Computed values

Crystal, Space group, Theory, Result
calcium pentafluoroaluminate, P212121, r2SCAN, formation energy -4.0 eV/atom
CdF8Hg2Pb, I-4m2, r2SCAN shifted to the HSE06 gap, energy at which direct absorption first reaches 1 per micrometre 4.23 eV; theoretical absorption onset energy minus bandgap 0.84 eV; energy at which direct absorption first reaches 10 per micrometre 4.23 eV; α_dir(589 nm) 0.00 per μm; photovoltaic efficiency limit of a 0.5 μm film from direct optical transitions 0.0 %
CaCuCmO3Cl, P4/nmm, r2SCAN+U, avg. Bader charge (Ca) 1.60 e; avg. Bader charge (Cu) 1.07 e; mean net atomic charge of curium from Bader analysis 2.08 e; avg. Bader charge (O) -1.31 e; avg. Bader charge (Cl) -0.82 e
BaLa2NiO5, Immm, r2SCAN+U, avg. Bader charge (Ba) 1.57 e; avg. Bader charge (La) 2.05 e; avg. Bader charge (Ni) 1.24 e; avg. Bader charge (O) -1.38 e
CrMo2O6V, R3, r2SCAN+U, average Bader volume of Cr 7.8 Å3; average Bader volume of V 8.0 Å3; average Bader volume of Mo 12.2 Å3; average Bader volume of O 11.6 Å3
Ag4CaLaSi4, P4/mmm, r2SCAN, ratio of absorption cross-section to particle volume for a small sphere suspended in water at wavelengths of 400 to 700 nm 16 μm²/μm³; ratio of absorption cross-section to particle volume for a small sphere suspended in water at wavelengths of 700 to 1350 nm 8.7 μm²/μm³
BSb6Zr10, P-31m, r2SCAN, theoretical E_gap with SO coupling 0.00 eV
Nb2PtTi, P42/mmc, r2SCAN, principal EFG component V_zz at the Ti site 1.52 ×10²¹ V/m²; η of the EFG at Ti 0.00; Ti NQCC (absolute value) 9.06 MHz; highest Ti NQR frequency 1.94 MHz; principal EFG component V_zz at the Nb site 10.1 ×10²¹ V/m²; η of the EFG at Nb 0.01
CuRu2O6, C2, r2SCAN+U, V/N 10 Å3/atom
Sc5In2Sb, I4/mcm, r2SCAN, elastic modulus c11 134 GPa; elastic modulus c12 30.6 GPa; elastic modulus c13 61.0 GPa; elastic modulus c33 71.3 GPa; elastic modulus c44 57.0 GPa; elastic modulus c66 47.2 GPa
Sb3Sn3Ti10, P-62m, r2SCAN, Sb 5s electron count per atom (filled states) 1.5; DOS-weighted average of E − E_F over occupied Sb 5s states -10.54 eV; Sb 5p electron count per atom (filled states) 3.7; DOS-weighted average of E − E_F over occupied Sb 5p states -3.96 eV
Al2Ba2Zn, Immm, r2SCAN, principal EFG component V_zz at the Ba site -2.88 ×10²¹ V/m²; η of the EFG at Ba 0.86; Ba NQCC (absolute value) 16.5 MHz; highest Ba NQR frequency 9.18 MHz; principal EFG component V_zz at the Zn site -7.84 ×10²¹ V/m²; η of the EFG at Zn 0.79